Calculated properties

BaSrTiPbO₆ (Pmm2) (+1.6% biaxial strain in the (001) plane) was studied in GGA-PBE (remark: doubtful), where its hole effective mass (harmonic mean over directions) equals 1.331 m₀.